We ran DFT-PBEsol on W substituting for Sc at the Σ5 (310)[001] symmetric tilt grain boundary in L12 Al3Sc (0.95 at/nm² of solute) (remark: not checked against measurements) and found that its E_seg at the most stable site vs. the same site type in bulk Al3Sc (negative if bound) is -0.74 eV.